Simulation summary

* Cmc21 BaZnF4(010) on I-42d CuInSe2(110): r²SCAN+rVV10 W_sep 0.548 J/m2, minimum atom–atom distance between film and substrate 2.25 Å, interface dipole -0.757 eV
* tetragonal tungsten disilicide (001)/cubic sodium fluoride (100): r²SCAN+rVV10 (remark: this method failed a lab check: work of separation) W_sep 0.374 J/m2
* cubic nickel(100)/orthorhombic dicalcium silicide (001): r²SCAN+rVV10 (remark: this method failed a lab check: work of separation) W_sep 2.72 J/m2
* cubic lead(100)/rhombohedral zinc metatitanate (10-14): r²SCAN+rVV10 with HSE06 band edges (remark: this method failed a lab check: a barrier's change between two metals on one substrate) n-SBH 0.865 eV, p-SBH 3.90 eV
* calcium hydroxide/tungsten ditelluride vdW heterojunction: r²SCAN+rVV10 with HSE06 band edges (remark: this method failed a lab check: barrier for holes) VBO (WTe2 − Ca(OH)2) 1.47 eV
* cubic palladium(100)/tetragonal Cs2HgO2(001): r²SCAN+rVV10 minimum atom–atom distance between film and substrate 3.30 Å, interface dipole 2.44 eV
* Ga2V6H (space group I4/mmm): r²SCAN E_form -0.26 eV atom⁻¹
* NiAl(110) on N-ended Ta2N(−12−11) (ε-Fe2N structure): r²SCAN+rVV10 W_sep 3.11 J/m2, work of adhesion (capped at twice the metal surface energy) 3.11 J/m2, contact angle 56.1 °, metal–substrate distance 1.31 Å